DFT results

Cu3P2Y in P-1, neutral Cu_i center, supercell size: 24 atoms, reference: pure elements / DFT (PBEsol) / ΔE_f: 2.19 eV
RbNaHgF6 in P312, neutral F vacancy, 27-atom cell, from the pure elements / r²SCAN+D4 / ΔE_f: 0.35 eV
As6Ga5In2Sb in Imm2, neutral Vac_As center (site 2 of 6), supercell size: 28 atoms, reference: pure elements / DFT (PBEsol) / ΔE_f: 2.34 eV
MgIn7 in Fm-3m, neutral Mg interstitial, 32-atom cell / DFT (r2SCAN) (remark: doubtful) / density of states N(E) averaged over approximately E_F ± 0.4 eV: 0.438 states/eV per atom
Al2Co5Ir in Amm2, Pt_Ir center, 1 in every 4 substituted / PET-OMat-S (machine-learned potential) / energy of substitution: -0.42 eV
CoTaTe5 in Cmcm / rVV10 / lowest zone-centre optic mode frequency (negative when imaginary): 30.82 cm-1
Cd4Zn4Te3S5 in Cm / PBEsol+D3(BJ) / hole eff. mass (directional harmonic avg.): 0.356 m₀
Cd6SnO8 in Fm-3m / hybrid DFT (HSE06) / calculated maximum gap around the Fermi energy: 1.445 eV / calculated HOMO-LUMO energy gap ΔE_HL: 1.445 eV
BaSbTl in P6_3mc, (10-10) surface plane, 16.7 Å thick / DFT (r2SCAN) / ionization potential (IP): 3.30 eV
As2Ga2In5P5 in Cm, neutral Vac_As center (next to 3 Ga and 1 In), supercell size: 42 atoms, reference: pure elements / r²SCAN+D3(BJ)-ATM (remark: doubtful: it includes the strain energy of another functional's geometry) / ΔE_f: 3.51 eV
ordered Ga0.375Al0.625As in Pmm2, neutral Vac_Ga center (site 2 of 2), supercell size: 64 atoms, reference: pure elements / DFT (PBEsol) (remark: doubtful) / ΔE_f: 3.63 eV
Ge7Sn5 in Cm / PBEsol+SOC / density of states N(E) averaged over approximately E_F ± 0.4 eV: 0.111 states/eV per atom
KCr4O8 in I4/m, neutral N interstitial, 26-atom cell / hybrid DFT (HSE06) / density of states N(E) averaged over approximately E_F ± 0.4 eV: 0.025 states/eV per atom / DOS spin polarization near E_F: 98.93 % / net magnetic moment of the simulation cell (spin only): 17 μ_B / maximum local spin moment: 2.272 μ_B
HfZr4C4 in I4/m / DFT (r2SCAN) / formation enthalpy: -0.99 eV atom⁻¹
CmCl3 in P63/m / r²SCAN+SOC / total magnetic moment per atom: 1.71 μB per atom
NiSnSb in Pmn21, Co substituting for Ni, 1 in 8 / hybrid DFT (HSE06) / density of states N(E) averaged over approximately E_F ± 0.4 eV: 0.276 states/eV per atom
MgPt2 in I41/amd, neutral Pt-on-Mg antisite, 24-atom cell, Mg-rich / MACE-MPA-0 (machine-learned potential) / ΔE_f: 2.53 eV
C2O4Zn in P2_1/c, Ga_Zn center, 1 in every 6 substituted / PET-OMat-S (machine-learned potential) (remark: doubtful: it includes the strain energy of another functional's geometry) / energy of substitution: 0.14 eV
BaBiO6Rh in P312, (11-20) surface plane, 8.1 Å thick / DFT (LDA) / electron affinity χ: 6.00 eV
Al8CaY3 in R3m, Ga_Al center (site 3 of 4), 1 in every 32 substituted / DFT (PBEsol) / energy of substitution: -0.21 eV
Ni2PtTi2, slab model of the (100) surface, ≈10-Å-thick layer with the outermost Ni substituted by Fe, indices in the ordered crystal's lattice basis / DFT (PBEsol) / total magnetic moment per atom: 0.25 μB per atom
Sc9Bi3CN2 in P-3m1 / PET-OMat-S (machine-learned potential) / volume per atom: 18.6 Å3/atom
Lu3Pd4 in R-3, neutral Pd vacancy (site 3 of 3), 28-atom cell, Lu-rich / DFT (PBEsol) / ΔE_f: 0.21 eV
Cs2PtF6 in P-3m1, (11-20) surface, 12.4 Å film / DFT (PBEsol) / calculated minimum vertical band gap: 2.170 eV